Task: estimate the PBEsol result for cubic cadmium dichromium tetraoxide (space group No. 227) (at the lattice parameters of CoCr2O4) (remark: doubtful).
Answer: maximum local spin moment 2.307 μB

Q: What does PBE0@PBE give for tetragonal BiLiO2 (space group No. 99) (biaxial ε∥ = +1.5%, (100) plane)?
A: The calculated energy gap is 2.82 eV.

Task: estimate the rigid-ion Morse (force field) result for monoclinic GeO6SiSn (space group No. 3).
Answer: lowest optical phonon frequency at Γ (imaginary shown as negative) -38.49 cm⁻¹

Q: What does PBEsol give for trigonal AlIn2N4Sc (space group No. 156)?
A: The me* is 0.18 m0.

Q: What does PBE give for monoclinic CsRbSc2Se4 (space group No. 12) (uniaxial strain ∥ [001]: -0.5%)?
A: The distance from Se to its farthest first-shell neighbor is 2.780 angstrom and the average strain perpendicular to the loading direction is 0.122 %.

Task: estimate the PBE result for calcite-type magnesium carbonate (biaxial ε∥ = +1%, (0001) plane).
Answer: lowest optical phonon frequency at Γ (imaginary shown as negative) 200.6 cm⁻¹, average electronic part of the relative permittivity 2.740, directionally averaged long-wavelength refractive index 1.655 and birefringence n∥ − n⊥ relative to the optic axis -0.199
When unstrained MgCO3 (magnesite, R-3c) is measured, the refractive index is 1.65 (orientation-averaged, visible, relative to air) and the size of the birefringence is 0.191 (at 589 nm).

Q: What does WC give for rhombohedral aluminium carbide (space group No. 166) (biaxial ε∥ = +1.2%, (11-20) plane)?
A: The directionally averaged hole effective mass (harmonic mean) is 0.675 m0.

Task: estimate the r²SCAN result for MoV3O8 (space group Cm) (at 9 GPa).
Answer: distance from Mo to its farthest first-shell neighbor 2.147 angstrom and volumetric strain -4.283 %